AgAl4Si (space group R-3m) by DFT-HSE06 => computed bandgap 0.0 eV
CsAgSiF6 (space group P312) by HISS => computed bandgap 6.4 eV
TlHS (space group P-1) by SOGGA => computed bandgap 0.5 eV
Ca3Al (space group Pm-3m, no. 221) by HISS => computed bandgap 0.0 eV
zinc-blende BeS (space group F-43m), -1% biaxial strain in the (110) plane by DFT-r2SCAN => computed bandgap 3.5 eV [observed: unstrained BeS (F-43m): band gap 5.5 eV]
Ag2SnSSe2 (space group Cmc2_1, no. 36) by r²SCAN+D3(BJ)-ATM => computed bandgap 0.3 eV
MgHf4InN2 (space group P-6m2, no. 187) by DFT (LDA) => computed bandgap 0.0 eV
chalcopyrite ZnGeP2 (space group I-42d) by mBJ => computed bandgap 1.9 eV [observed: band gap 2.2 eV]
CaHN (space group Pnma, no. 62) by evGW0@r²SCAN => computed bandgap 4.2 eV
LaScCu2O4 (space group P-3m1, no. 164), lattice parameters set to YScCu2O4 values by HISS+SOC => computed bandgap 3.9 eV
PtGaAgZn (space group P4mm, no. 99) by HSE03+SOC => computed bandgap 0.0 eV
C15 NbCr2 (space group Fd-3m), +1% biaxial strain in the (001) plane by DFT (LDA) => computed bandgap 0.0 eV